hydroxylated α-Al₂O₃(0001) surface (15.3 bridging OH nm⁻²), reaction O-H* + Ir(acac)3 → O-Ir(acac)2* + Hacac (first ligand exchange), in-plane supercell area 1.37 nm² | r2SCAN+rVV10 (remark: a structure isn't fully relaxed) | zero-point correction to the adsorption energy before reaction -0.03 eV | zero-point correction to the reaction energy (from the separated reactants to the separated products) -0.05 eV